Q: What does LAK on r2SCAN geometries give for an O atom (bonded to 3 Ga; 3.23 Å from the defect) at interstitial H (charge -1; as a hydroxyl; nearest metals Ga at 2.6 Å, Ga at 2.6 Å, Ga at 2.7 Å, Ga at 2.8 Å and Ga at 3.0 Å) in amorphous In-Ga-O with In:Ga = 1:5 (remark: such values missed their lab check; a learned potential made the glass; metals trap two of the electrons, and in HSE06 such forms are almost never as stable as charge +1; includes a lasting rearrangement of the glass; the sign means little, as η is near 1)?
A: The C_Q (e²qQ/h) of ¹⁷O is -3.70 MHz.

Task: estimate the LAK on r2SCAN geometries result for an O atom (bonded to 4 In at 2.12 to 2.39 Å) in amorphous In-Zn-O with In:Zn = 5:1 (defect-free, quenched sample 6) (remark: such values missed their lab check; a learned potential made the glass).
Answer: C_Q (e²qQ/h) of ¹⁷O 1.91 MHz

Q: What does DFT-r2SCAN give for an O atom (neighbours Zn at 1.88 Å (which has 4 O), Zn at 1.97 Å (3 O), Zn at 1.98 Å (4 O), Zn at 2.05 Å (4 O); 2.69 Å from the defect) at an O vacancy holding one H (charge -1; as H on metal; the missing O was bonded to 1 In, 1 Ga and 2 Zn; nearest metals Ga at 1.7 Å, Zn at 1.9 Å, In at 2.1 Å, Zn at 2.2 Å and Zn at 3.4 Å) in amorphous InGaZnO4 (cooled at 270 K/ps) (remark: such values missed their lab check; a learned potential made the glass; metals trap two of the electrons, and in HSE06 such forms are almost never as stable as charge +1)?
A: The C_Q (e²qQ/h) of ¹⁷O is 3.17 MHz and the quadrupolar asymmetry parameter ηQ is 0.17.

Q: What does HSE06 on r2SCAN geometries give for an O atom (bonded to 3 Ga; 3.33 Å from the defect) at interstitial H (charge -1; as a hydroxyl; nearest metals Ga at 2.4 Å, Ga at 2.5 Å, Ga at 2.6 Å, Ga at 2.6 Å and Ga at 2.9 Å) in Ga2O3 in the amorphous state (remark: such values missed their lab check; a learned potential made the glass; metals trap two of the electrons; includes a lasting rearrangement of the glass)?
A: The C_Q (e²qQ/h) of ¹⁷O is 6.97 MHz.

Task: estimate the r2SCAN with semicore states result for an O atom (bonded to 1 In and 2 Ga at 1.81 to 2.09 Å) in amorphous indium gallium zinc oxide with an atomic ratio of In:Ga:Zn = 1:4:1 (defect-free, quenched sample 5) (remark: such values missed their lab check; a learned potential made the glass).
Answer: C_Q (e²qQ/h) of ¹⁷O 5.18 MHz

Q: What does LAK on r2SCAN geometries give for an O atom (bonded to 1 In and 2 Ga; 3.39 Å from the defect) at interstitial H (charge -1; as H on metal; nearest metals In at 1.7 Å, Ga at 2.5 Å, Ga at 3.1 Å, Ga at 3.1 Å and In at 3.2 Å) in amorphous In-Ga-Zn oxide (In:Ga:Zn = 1:2:1) (remark: such values missed their lab check; a learned potential made the glass; usually not the lowest form at this charge)?
A: The C_Q (e²qQ/h) of ¹⁷O is 5.28 MHz.

Q: What does r2SCAN with semicore states give for an O atom (bonded to 3 Ga at 1.80 to 1.93 Å) in amorphous Ga-Zn-O with Ga:Zn = 5:1 (defect-free, quenched sample 7) (remark: such values missed their lab check; a learned potential made the glass)?
A: The C_Q (e²qQ/h) of ¹⁷O is 5.62 MHz.

Task: estimate the r2SCAN with semicore states result for an O atom (bonded to 2 In and 1 Ga at 1.85 to 2.26 Å) in amorphous In-Ga-O with In:Ga = 1:1 (defect-free, quenched sample 8) (remark: such values missed their lab check; a learned potential made the glass; the sign means little, as η is near 1).
Answer: C_Q (e²qQ/h) of ¹⁷O 2.85 MHz